PBEsol gives La3RhAl3Sn2 (No. 189) a density of states within about 0.2 eV of the Fermi level of 0.390 states/eV per atom, a shear modulus (Hill average) of 45.53 GPa, a Young's modulus (Hill average) of 113.6 GPa, an elastic constant C11 of 111.9 GPa, an elastic constant C12 of 44.13 GPa and an elastic constant C13 of 57.22 GPa.
BEEF-vdW gives Y4Ag2ZnAl (10-10) (No. 166) (4.4 Å film) a density of states within about 0.2 eV of the Fermi level of 1.126 states/eV per atom.